The reaction N-H* + Ru(tmm)(CO)3 → N-Ru(CO)3(tmm·H)* (Ru(tmm)(CO)3 = tricarbonyl(trimethylenemethane)ruthenium) at a full inhibitor layer of butyltrihydroxysilane (bound by Si(nBu)(OH)3 + NH2* → SiC4H11O3* + NH3; 3.4 per nm²), less one molecule per cell, on a-Si3N4 with 4.3 NH2/nm² and 4.3 NH/nm² (supercell area of 1.16 nm²) was studied in r²SCAN+rVV10 (remark: one patch of a glass that a learned potential made; the reference layer relaxed to a lower form; the slab has a lower form), where its net Bader charge of the reacting N atom at the TS equals -1.61 e, its net Bader charge of the reacting H atom at the TS equals 0.35 e, its net Bader charge of the reacting Ru atom at the TS equals 1.00 e and its net Bader charge of the reacting C atom at the TS equals -0.22 e.